First-principles data

diamond cubic silicon in #227, complex formed by a substitutional nitrogen dopant and a substitutional tin dopant, charge 0, C3v symmetry | HSE06 at r²SCAN's lattice | average N–Si bond length (3 bonds of the defect N, 64-site supercell, single k-point): 1.884 angstrom